{"formula": "orthorhombic TiMo2CrB4", "sg": "Amm2", "case": "-2% biaxial strain in the (100) plane", "xc": "PBE", "density of states within about 0.2 eV of the Fermi level [states/eV per atom]": 0.546, "energy relative to the unstrained cell [meV/atom]": 15.53, "mean in-plane stress, positive in tension [GPa]": -12.96}
{"formula": "orthorhombic Ba2BiTaO6", "sg": "Pmm2", "xc": "MACE-MPA-0 (machine-learned potential)", "remark": "doubtful: it includes the strain energy of another functional's geometry", "formation energy [eV per atom]": -2.60}